crystal & case & theory & remark & share of the named motion in the band [%] \\
\hline
hydroxylated α-cristobalite SiO$_{2}$(101) (single silanols, 4.9 OH/nm²) & band of the symmetric Ru-C stretch of CH bonded to two C and Ru (one mode per cell) at the reacting site before the step O-Ru(C5H5)* + HCOOH → O-Ru(O2CH)* + CpH (earlier: RuCp2 binds at O-H and loses Cp as CpH), 1.6 nm² cell & r²SCAN+rVV10 & less sure, as it couples to atoms that were held & 66 \\